First-principles data

DFT-r2SCAN predicts that SnCdSe2 (P3m1) has an electron effective mass of 0.91 m_e.